crystal  symmetry  case  functional  remark  result
the reaction Ni(EtCp)* → Ni* + (EtCp)* on Ni(111)  -  -  RPBE//rev-vdW-DF2  the saddle has no imaginary mode on a rigid slab; DFT didn't follow the whole path  activation barrier relative to the adsorbed reactant 1.39 eV
gaseous Hf(O)H⁺  -  triplet, rearranged, cation of: hydridooxohafnium  PBE0-D3(BJ)//ωB97X-D3(BJ)  -  Eel(S = 0) − Eel(S = 1) 0.24 eV
quartz (SiO2)  P3221, no. 154  interstitial H paired with a missing O atom, C1-symmetric defect with net charge +1  HSE06 at r2SCAN's lattice  further local modes may be missing  length of the defect's H-Si bond 1.464 Å
a 5-layer stack of MoS2 in AbA BaB AcA CbC BcB stacking  -  sites lettered from the bottom, anions in capitals  r2SCAN+rVV10  not checked against measurements  change in average atomic-site electrostatic potential from layer 1 to layer 2 (numbered from the bottom up) 7.7 mV; interlayer charge transfer (electrons moving from layer 1 up to layer 2) -0.10 ×10¹² cm⁻²; change in average atomic-site electrostatic potential from layer 2 to layer 3 (numbered from the bottom up) -55.3 mV; interlayer charge transfer (electrons moving from layer 2 up to layer 3) 1.77 ×10¹² cm⁻²; change in average atomic-site electrostatic potential from layer 3 to layer 4 (numbered from the bottom up) -57.1 mV; interlayer charge transfer (electrons moving from layer 3 up to layer 4) 1.78 ×10¹² cm⁻²
aluminum-doped silicon (Fd-3m) with a substitutional dopant concentration of 3.9×10²⁰ cm⁻³ (0.781 at.%)  -  periodic neutral impurities, r2SCAN lattice of the undoped host, spin-orbit coupling neglected  r2SCAN meta-GGA  not checked against measurements  free-hole count per dopant 1
a-In-Zn-O (In:Zn = 1:3) containing an O_i defect  -  at a site where it rests at charge 0 as a peroxide ion, with O bonded to Zn at 2.06 Å, Zn at 2.06 Å, In at 2.40 Å, and O bonded to Zn at 1.96 Å, Zn at 2.16 Å, Zn at 2.24 Å, Fermi level at the conduction band minimum, against ½O2  HISS  a learned potential made the glass; not checked against measurements, and a related check on crystals missed; a single hole may be bound too weakly; one site in one model; a lower form of another sort isn't counted  ΔEf (charge -1) 0.58 eV
Na2CdPb  F-43m  r2SCAN structure  PBEsol + Boltzmann transport with a constant mean free path  the same calculation in r2SCAN missed its lab check  ordinary low-field Hall coefficient RH at 295 K (negative for electrons) -12.9 ×10⁻¹⁰ m³/C
a 5-atom Sn cluster on hydroxylated α-Al2O3(0001), with 15.3 bridging OH per nm²  -  unreacted with the surface  rev-vdW-DF2  the same calculation in r2SCAN+rVV10 missed its lab check; may include a change of the surface itself; the flat form isn't level  energy of the heaped or upright form less the flat-lying form -0.49 eV